With HSE06, we obtain for strontium stannate (space group Imma) (+1.2% [010] uniaxial strain) (remark: doubtful) a mh* (harmonic average over directions) of 1.595 m_e. Calculations on C4H8N10O8 (space group P-1) (P = 3 GPa) with r²SCAN+D4 yield a mh* (harmonic average over directions) of 3.766 m_e. With PBEsol, we obtain for LuSF (space group R-3m) a mh* (harmonic average over directions) of 0.499 m_e. With mTASK, we obtain for Cd5MgS5Se (space group P3m1) a mh* (harmonic average over directions) of 0.557 m_e.